DFT results

Nb3C2 (C2/m, monoclinic) | PET-MAD-S 1.6 (machine-learned potential) | heat of formation -0.7 eV/atom
AuGaSn (F-43m, cubic) | LDA | heat of formation -0.2 eV/atom
LaRh2Li4 (I4/mmm, tetragonal) | HSE | heat of formation -0.1 eV/atom
Pt2CuAl (I4/mmm) | WC (remark: doubtful: it includes the strain energy of another functional's geometry) | heat of formation -0.7 eV/atom
LaAgTe (P4/nmm, tetragonal) | HSE | heat of formation -1.0 eV/atom
CsKCdO2 (C2/m) | N12 (remark: doubtful: it includes the strain energy of another functional's geometry) | heat of formation -1.0 eV/atom
BaTi2P2 (I4/mmm) | AM05 | heat of formation -1.1 eV/atom
GaAlNP (P3m1, trigonal) | LDA | heat of formation -0.7 eV/atom
Au2MgSiO4 (C2/m) | GGA-PBEsol | heat of formation -1.7 eV/atom
NaAlSe2 (I-42d, tetragonal) | LDA (remark: doubtful: it includes the strain energy of another functional's geometry) | heat of formation -1.0 eV/atom
LaPd4Au (Cmmm, orthorhombic) | r²SCAN | heat of formation -0.7 eV/atom
MgZnGa4O8 (F-43m, cubic) | GGA-PBEsol | heat of formation -2.1 eV/atom
Hf2TaNb5S12 (P1, triclinic) | GGA-PBEsol | heat of formation -1.2 eV/atom
Al8NP7 (P-4m2, tetragonal) | revTPSS (remark: doubtful: it includes the strain energy of another functional's geometry) | heat of formation -0.6 eV/atom
As2Se3 (P-3m1) | rev-vdW-DF2 | heat of formation -0.1 eV/atom; vs experiment: As2Se3 (phase not stated): formation enthalpy = -102.51 kJ/mol, or -0.21249 eV/atom (single crystal, 298.15 K)
NaLi3S2 (P-4m2) | HSE (remark: doubtful: it includes the strain energy of another functional's geometry) | heat of formation -1.3 eV/atom
Na2Mg2SbBi (P4mm) | vdW-DF | heat of formation -0.5 eV/atom
ordered Mg0.75Cd0.25O (P4/mmm, tetragonal) | HSE (remark: doubtful: it includes the strain energy of another functional's geometry) | heat of formation -2.3 eV/atom
Sc2GaN3 (P3m1, trigonal) | RPA@r²SCAN | heat of formation -1.3 eV/atom
ZrMn4Cu (F-43m, cubic) | r²SCAN | heat of formation 0.4 eV/atom
GaBP2 (R3m, rhombohedral) | optPBE-vdW | heat of formation -0.2 eV/atom
Sc3AlN (Pm-3m) | LDA | heat of formation -1.3 eV/atom
Sr3La3P3TeSe2 (Cm, monoclinic) | optB88-vdW (remark: doubtful: it includes the strain energy of another functional's geometry) | heat of formation -1.9 eV/atom
MgLaYAl (F-43m) | r²SCAN | heat of formation -0.3 eV/atom